DFT results

Formula & Space group & Method & Remark & ΔE_mix vs. C2/m Ba2CaB2O6 and C2/m Sr2CaB2O6 [meV atom⁻¹] \\
\hline
CaSrBaB2O6 & Cm & HSEsol & doubtful: it includes the strain energy of another functional's geometry & 8.820 \\